According to r2SCAN+rVV10, the reaction Si-CH3 + H2S → Si-SH + CH4 of one molecule with one Si-CH3 bond in organosilicate glass (SiCOH) with CH3/Si = 2/3 (Si27C18O45H54 model) (one bond chosen as representative, 1.84 Å long, coordination 3 O + 1 C at the attacked Si and 3 H + 1 Si at the leaving C, angles to the bond at that C 111°, 111°, 111°) (remark: the glass is a bond-switching model) has a ZPE(pre-reaction complex) − ZPE(free molecule) − ZPE(empty glass) of 0.08 eV, a transition-state ΔZPE with respect to the free molecule and the bare glass of 0.01 eV and a ΔZPE of reaction (free gas + empty glass → reacted glass + gas-phase by-product) of 0.07 eV.

According to r2SCAN+rVV10, the reaction Si-Si + HCl → Si-Cl + H-Si of one molecule with one Si-Si bond in amorphous hydrogenated silicon carbide (a-SiC:H) containing 42 at.% hydrogen (Si40C44H60 model) (at one 2.4 Å bond selected for low transition-state energy, attacked Si coordinated by 3 C and 1 Si, leaving Si by 3 C and 1 Si, its other bonds at 96°, 101° and 118° to the breaking bond) (remark: the glass is a bond-switching model) has a ZPE(pre-reaction complex) − ZPE(free molecule) − ZPE(empty glass) of 0.04 eV and a transition-state ΔZPE with respect to the free molecule and the bare glass of -0.02 eV.